Computed values

Crystal; Space group; Theory; Result
LaCuIn4; No. 63; r2SCAN meta-GGA; compression modulus 64 GPa
ScHf2Zr7; No. 71; r2SCAN meta-GGA; "single-crystal elastic constant C11 153 GPa; single-crystal elastic constant C12 45.6 GPa; single-crystal elastic constant C13 74.3 GPa; single-crystal elastic constant C22 192 GPa; single-crystal elastic constant C23 40.7 GPa; single-crystal elastic constant C33 161 GPa"